Simulation summary

europium copper phosphide (EuCuP) (P6_3/mmc) by DFT (PBE) (remark: doubtful) → density of states within about 0.2 eV of the Fermi level 0.946 states/eV per atom, spin polarisation near the Fermi level 94.37 %
Pt-Pd-Ni compound PtPdNi2 (I-4m2) by DFT (PBEsol) → density of states within about 0.2 eV of the Fermi level 1.507 states/eV per atom, mean Fermi velocity 2.505 10⁵ m/s, spin polarisation near the Fermi level -63.14 %, largest spin moment on one atom 0.743 μB, Drude plasma energy (mean over directions) 5.498 eV, Drude plasma energy (in the basal plane) 5.784 eV